Calculated properties

A random distribution of Re on the Ti sublattice of orthorhombic TiSi2 (titanium disilicide) (Fddd) (2.9 per 100 lattice sites, or 9% of the Ti sites) was studied in PBEsol, where its smallest nearest-neighbour separation between rhenium atoms equals 3.20 Å, its shortest Re–Ti distance equals 3.14 Å, its shortest Re–Si distance equals 2.52 Å, its smallest nearest-neighbour separation between titanium atoms equals 3.13 Å, its shortest Ti–Si distance equals 2.50 Å and its smallest nearest-neighbour separation between silicon atoms equals 2.48 Å. Within optB88-vdW//rev-vdW-DF2, adsorbed SiCl4 on Si-terminated Mo3Si(110) carrying 17.7 pre-adsorbed Mo per nm² (1.35 nm² cell) (remark: the same calculation in rev-vdW-DF2 missed its lab check on clean surfaces; an adsorbed state may be short-lived; it may split as it lands; it binds differently on the clean surface) is found to have a weakening of adsorption relative to the clean surface (positive if weaker) of -0.31 eV. the Si vacancy near the interface of a SiO2 layer on 4H-SiC(11-20) (6.8 Å into the 4H-SiC from interface 1, at a site bonded to 4 C) was studied in HSE06 (remark: one site in one model), where its total spin moment in charge state -2 equals 2 μ_B, its R_min(C-C) across the vacancy (charge -2) equals 3.28 Å and its maximum on-site spin moment from Hirshfeld partitioning, on C, charge state -2 equals 0.54 μ_B. An O atom (bonded to 3 In and 1 Zn; 3.27 Å from the defect) at interstitial H (charge +1; as a hydroxyl; nearest metals In at 2.5 Å, In at 2.6 Å, In at 2.7 Å, In at 2.8 Å and In at 3.2 Å) in amorphous ternary oxide containing indium and zinc in a mole ratio of 5 to 1 was studied in LAK on r2SCAN geometries (remark: such values missed their lab check; a learned potential made the glass), where its ¹⁷O quadrupole coupling C_Q (eQV_zz/h) equals 1.30 MHz. Within RPA@PBEsol//r2SCAN+rVV10, the reaction H(surface) + HBr(g) → Br(surface) + H2(g) on Ge(100)-(2×1), with one H on each dimer atom, after replacing 1.6 H per nm² by Br (1.28 nm² cell) (remark: r2SCAN+rVV10 missed its lab check on metals) is found to have an average ΔE of reaction over the coverage range from zero to the present coverage of -0.88 eV. A Br atom (no bond to the surface; accepting 5 H bonds from N) of reacted HBr (split into Br (with no bond to the surface) and H (on N)) on GaN(10-10), with one NH2 on each top Ga and one H on each top N (coverage 1.01 per nm²) was studied in PBEsol ΔSCF on r2SCAN+rVV10 geometries (remark: its lab check passed, but had no case like this; other products may be lower), where its Br 3d5/2 BE (vs. E_vac of the adsorbate-free surface, one-point calibration to experiment) equals 71.95 eV. Within rev-vdW-DF2, the reaction IrO(MeCp)* → Ir(MeCp)* + O* on Ir(100) is found to have a breaking Ir-O bond distance at the TS of 2.26 Å, an imaginary frequency of the transition state (magnitude, rigid slab) of 198 cm-1, a net atomic Bader charges summed over the adsorbate in the transition state of -0.81 e and a ZPE correction to the forward barrier of -0.05 eV. Mo on Sn's site in rutile SnO2 (P42/mnm) (in its lowest form at each charge) was studied in r2SCAN (remark: the supercell may bias an open shell's anisotropy; not checked against measurements), where its slope of the defect formation energy versus biaxial strain in the (001) plane (tensile positive) for charge state 0 equals 36 meV/% and its ∂E_form/∂ε for [100] uniaxial loading with free lateral relaxation, tensile strain positive, charge 0 equals 7 meV/%. Within rev-vdW-DF2, the reaction Zr(CH3O)(MeCp)(CH3)* → Zr(CH3O)(CH3)* + (MeCp)* on Al-terminated D023-ZrAl3(110) (remark: this method missed its lab check; the barrier may be too low, as DFT didn't follow the whole path; a much lower path may exist) is found to have an ETS − EIS, with the adsorbed reactant as initial state of 1.47 eV. Within rev-vdW-DF2 on r2SCAN+rVV10 geometries, the reaction Ca-O + NH3 → Ca-NH2 + H-O of one molecule with one Ca-O bond in non-crystalline CaMgSi2O6 (at one 2.41 Å bond picked as typical, with the attacked Ca bonded to 7 O, and the leaving O to 1 Si and 3 Ca at angles of 98°, 101° and 161° to the bond) (remark: the same calculation in r2SCAN+rVV10 missed its lab check on reaction energies; a learned potential made the glass; other bonds change too; the search is unsure in glasses with a metal; the attacked bond doesn't fully break; includes a lasting rearrangement of the glass) is found to have a net reaction energy E_rxn (reference: molecule in vacuum and empty glass matrix, negative values favorable) of 1.45 eV. Within rev-vdW-DF2, an ordered monolayer of the phosphonic acid C10H6F17O3P (R-PO(OH)2 → RPO3* + H2, R = 1H,1H,2H,2H-perfluorodecyl) on bare Co(0001) substrate (3.17 molecules per nm², 1 per cell) is found to have a count of tail torsion angles in the gauche state of 0 per cell, an average number of bonds to the surface of 6 per molecule and a mean bond length between adsorbate O and surface Co of 2.15 Å. Within harmonic transition-state theory on optB88-vdW//rev-vdW-DF2, HCOOH* → CHOH* + O* on Rh(100) (remark: the same calculation in rev-vdW-DF2 missed its lab check on barriers) is found to have a decadic logarithm of the forward rate coefficient in s⁻¹ at 200 °C of 2.9, a decadic logarithm of the forward rate coefficient in s⁻¹ at 300 °C of 4.5, a decadic logarithm of the forward rate coefficient in s⁻¹ at 400 °C of 5.6, a 300 °C reverse rate constant per site at unit coverages, log10(k/s⁻¹) of 4.9 and a log10 of the reactive sticking coefficient at 300 °C of -4.7.